First-principles data

4H-Ge, S substitutional (site 1 of 2), substitution level 1/32 by SOGGA (remark: doubtful: it includes the strain energy of another functional's geometry) -> ΔE_sub 0.74 eV
V2TiC2 (Immm), N substitutional on C, 7.14% N substitution by r2SCAN -> electronic DOS in a window of about ±0.4 eV centered on the Fermi energy 0.410 states/eV per atom
PtV2Se6 (C2/m) by HSE06+D3(BJ) (remark: doubtful: it includes the strain energy of another functional's geometry) -> E_form -0.68 eV per atom
Ti6CBi2(101) (I4/mmm), 14.5 Å thick layer by SOGGA (remark: doubtful: it includes the strain energy of another functional's geometry) -> specific surface energy 1.40 J m-2